Computed values

TeSe2 (C2), neutral Te antisite on the Se site (TeSe), 24-atom cell, Te-rich
functional: HSE06+D3(BJ)
remark: doubtful: it includes the strain energy of another functional's geometry
E_form: -0.01 eV

SrAuZnGa2 (I-4m2), neutral Au vacancy, 25-atom cell, from the pure elements
functional: HSE
remark: doubtful: it includes the strain energy of another functional's geometry
E_form: 1.40 eV